DFT results

Task: estimate the DFT-HSE06 result for Mn replacing Ga neighboring As replacing N in wurtzite GaN [P63mc] (charge -1, spin 5/2, about C3v symmetry, nucleus: Ga with 4 N at 1.90 to 1.99 Å, 2.84 Å from the atom with the most spin, mean of 3 alike) (remark: the isotropic part lacks core polarization).
Answer: principal value of A(⁶⁹Ga) closest to zero 0.42 MHz, ⁶⁹Ga A-tensor eigenvalue of intermediate magnitude 1.43 MHz and ⁶⁹Ga principal hyperfine coupling constant (largest in magnitude) 2.44 MHz